* the gas-phase reaction SiMe2(NMe2)2 → SiMe(NMe2)2 + Me: PBE0-D3(BJ) bond dissociation enthalpy (BDE) at 298 K 369.9 kJ mol⁻¹, entropy change of the reaction at 298 K and 1 bar 173 J/(mol K)
* the gas-phase reaction SiH2Cl2 → SiHCl2 + H: r²SCAN-D4//PBE0-D3(BJ) bond dissociation enthalpy (BDE) at 298 K 362.7 kJ mol⁻¹
* gas-phase reaction Ti(iPr)Cl3 → TiCl3 + iPr: ωB97M-V//PBE0-D3(BJ) (remark: unsure, as CCSD(T) disagrees) bond dissociation enthalpy (BDE) at 298 K 183.9 kJ mol⁻¹, ΔG (298 K, 1 bar) 130 kJ mol⁻¹, ΔG (500 K, 1 bar) 93 kJ mol⁻¹, ΔG (700 K, 1 bar) 57 kJ mol⁻¹
* gas-phase reaction Cr(CO)5(OH2) → Cr(CO)5 + H2O: ωB97M(2)//PBE0-D3(BJ) (remark: this method missed its lab check; a structure keeps a stray imaginary mode) bond dissociation enthalpy (BDE) at 298 K 83.6 kJ mol⁻¹
* gas-phase reaction Nb(NtBu)(OMe)3 → Nb(NtBu)(OMe)2 + OMe: PBE0-D3(BJ) (remark: not checked against measurements) bond dissociation enthalpy (BDE) at 298 K 425.7 kJ mol⁻¹, entropy change of the reaction at 298 K and 1 bar 196 J/(mol K)
* the gas-phase reaction Si(nPr)Cl3 → Si(nPr)Cl2 + Cl: CCSD(T)//PBE0-D3(BJ) bond dissociation enthalpy (BDE) at 298 K 463.6 kJ mol⁻¹
* the gas-phase reaction RuCl → Ru + Cl: ωB97M(2)//PBE0-D3(BJ) (remark: not checked against measurements; spin-orbit coupling is treated only roughly) bond dissociation enthalpy (BDE) at 298 K 348.9 kJ mol⁻¹
* gas-phase reaction AlCl(OiPr)2 → Al(OiPr)2 + Cl: PBE0-D3(BJ) (remark: not checked against measurements) bond dissociation enthalpy (BDE) at 298 K 487.0 kJ mol⁻¹, entropy change of the reaction at 298 K and 1 bar 145 J/(mol K)
* the gas-phase reaction VMe4 → VMe3 + Me: CCSD(T)//PBE0-D3(BJ) (remark: a large T1 diagnostic) bond dissociation enthalpy (BDE) at 298 K 233.6 kJ mol⁻¹
* the gas-phase reaction YCp2(OSiMe3) → YCp2 + OSiMe3: PBE0-D3(BJ) (remark: not checked against measurements) bond dissociation enthalpy (BDE) at 298 K 538.5 kJ mol⁻¹, entropy change of the reaction at 298 K and 1 bar 180 J/(mol K)
* gas-phase reaction MoCp(allyl)(CO)2 → MoCp(CO)2 + allyl: PBE0-D3(BJ) (remark: not checked against measurements; a ground state's spin is unsure) bond dissociation enthalpy (BDE) at 298 K 329.3 kJ mol⁻¹, entropy change of the reaction at 298 K and 1 bar 204 J/(mol K)
* gas-phase reaction Sn(NMe2)(OH)3 → Sn(NMe2)(OH)2 + OH: ωB97M-V//PBE0-D3(BJ) (remark: not checked against measurements; unsure, as CCSD(T) disagrees) bond dissociation enthalpy (BDE) at 298 K 358.9 kJ mol⁻¹, ΔG (298 K, 1 bar) 313 kJ mol⁻¹, ΔG (500 K, 1 bar) 281 kJ mol⁻¹, ΔG (700 K, 1 bar) 249 kJ mol⁻¹
* gas-phase reaction La(acac)3 → La(acac)2 + acac, acac: acetylacetonato: ωB97M(2)//PBE0-D3(BJ) (remark: not checked against measurements) bond dissociation enthalpy (BDE) at 298 K 505.8 kJ mol⁻¹
* the gas-phase reaction InH2Ph → InH2 + Ph: ωB97M-V//PBE0-D3(BJ) (remark: not checked against measurements) bond dissociation enthalpy (BDE) at 298 K 316.4 kJ mol⁻¹, ΔG (298 K, 1 bar) 268 kJ mol⁻¹, ΔG (500 K, 1 bar) 235 kJ mol⁻¹, ΔG (700 K, 1 bar) 203 kJ mol⁻¹
* gas-phase reaction Zn(nBu)Cl → ZnCl + nBu: ωB97M-V//PBE0-D3(BJ) (remark: this method missed its lab check) bond dissociation enthalpy (BDE) at 298 K 294.6 kJ mol⁻¹, ΔG (298 K, 1 bar) 244 kJ mol⁻¹, ΔG (500 K, 1 bar) 208 kJ mol⁻¹, ΔG (700 K, 1 bar) 172 kJ mol⁻¹
* gas-phase reaction InH3(NHMe2) → InH3 + HNMe2: r²SCAN-D4//PBE0-D3(BJ) (remark: this method missed its lab check) bond dissociation enthalpy (BDE) at 298 K 91.3 kJ mol⁻¹